## Sr3SnSe [Pm-3m]
PBEsol results
bulk modulus: 31 GPa

## Ti2CoPd2Si4 [P-3m1, No. 164]
PBEsol results
volume: 15.2 Å³ per atom

## V5Te2 [I4/mmm]
rVV10 results
volume: 18.0 Å³ per atom

## TbMnSb2 [P4/nmm, No. 129], +2.4% biaxial strain parallel to (001), zero out-of-plane strain
PBEsol+DMFT results
remark: 4f levels left out
calculated band gap: 0.00 eV

## BaCa3Ge4O12 [Pm, No. 6]
HSE06 results
calculated band gap: 3.02 eV

## PtNi4 [I4/mmm, No. 139], ferromagnetic
PBEsol results
volume: 11.5 Å³ per atom

## BaTiO3 [I4/m, No. 87]
HSE06 results
calculated smallest direct gap: 4.017 eV
experiment: BaTiO3 (tetragonal, P4mm): smallest direct gap = 3.05 eV (single crystal, 298 K, from k^2 extrapolation, optical absorption edge)

## Tl2RbAsF6 [Fm-3m]
GW (G0W0@PBEsol) results
calculated smallest direct gap: 4.514 eV
median energy of the optical transitions: 9.779 eV

## C14H4Te12 [P-1]
r2SCAN+D3(BJ) results
volume: 20.9 Å³ per atom

## Li2BaGeO4 [I-42m, No. 121]
DD-r2SCANH results
calculated smallest direct gap: 7.156 eV

## BaS [Pm-3m]
DD-r2SCANH results
calculated smallest direct gap: 2.903 eV
experiment: BaS (NaCl type, Fm-3m): smallest direct gap = 3.94 eV (single crystal, 2 K, direct gap at X point)

## C18H12F4 [P-1, No. 2]
GLLB-SC results
remark: doubtful
electron effective mass: 1.15 electron masses